DFT results

InGaZnO4 (P2/m), hafnium on the indium site complexed with interstitial oxygen, Ga and Zn ordered in rows, charge 0, spin 1/2, on the In site with 6 O at a mean 2.19 Å, about Cs symmetry, nucleus: In with 6 O at 2.08 to 2.31 Å, 2.08 Å from the atom with the most spin, mean of 2 alike by hybrid DFT (HSE06) (remark: this charge is never the stable one; the isotropic part lacks core polarization) => smallest-magnitude principal value of the ¹¹⁵In hyperfine tensor -92.2 MHz, intermediate-magnitude principal value of the ¹¹⁵In hyperfine tensor -93.2 MHz, largest-magnitude principal component of the indium-115 hyperfine interaction -96.6 MHz
bixbyite In2O3, gallium on the indium site, charge +1, spin 1/2, on the In site with 6 O at a mean 2.18 Å, about C1 symmetry, nucleus: In with 6 O at 2.11 to 2.26 Å, 4.81 Å from the atom with the most spin by hybrid DFT (HSE06) (remark: the isotropic part lacks core polarization) => smallest-magnitude principal value of the ¹¹⁵In hyperfine tensor -38.3 MHz, intermediate-magnitude principal value of the ¹¹⁵In hyperfine tensor -42.4 MHz, largest-magnitude principal component of the indium-115 hyperfine interaction -43.1 MHz